{"compound": "Ge3Si", "space_group": "P-3m1", "method": "AM05", "calculated minimum vertical band gap [eV]": 0.261}
{"compound": "lead zirconate (PbZrO3)", "space_group": "Amm2", "system": "biaxial ε∥ = -3%, (001) plane", "method": "HSE06@PBE", "calculated minimum vertical band gap [eV]": 4.072}
{"compound": "magnesium cadmium sulfide (Mg3CdS4)", "space_group": "P-43m", "system": "biaxial ε∥ = -1.5%, (111) plane", "method": "GLLB-SC", "calculated minimum vertical band gap [eV]": 4.866}
{"compound": "8H-zinc sulfide", "system": "-1% uniaxial deformation along [0001]", "method": "PBE", "calculated minimum vertical band gap [eV]": 2.033, "measured": "unstrained ZnS (8H, P63mc): band gap = 3.83 eV"}
{"compound": "Ge3Si3N8", "space_group": "R3", "method": "AM05", "calculated minimum vertical band gap [eV]": 3.161}
{"compound": "lithium tetrabromoaluminate (LiAlBr4)", "space_group": "P-4m2", "method": "PBE0", "calculated minimum vertical band gap [eV]": 2.326}
{"compound": "indium(III) chloride (InCl3)", "space_group": "R-3c", "method": "HSE06@PBE", "calculated minimum vertical band gap [eV]": 3.289}
{"compound": "potassium rubidium bismuth chloride (K2RbBiCl6)", "space_group": "Fm-3m", "method": "HSE06@PBE", "calculated minimum vertical band gap [eV]": 4.898}